Simulation summary

compound; space group; method; mean atomic volume [Å3/atom]
CdZn3O4; P-4m2; PBEsol; 12.8
SrBiSbSnO6; R3; LDA; 15.0